Computed values

[DFT-PBE] monoclinic ScFe6Co6 (C2/m): cell volume per atom = 12.1 Å³ per atom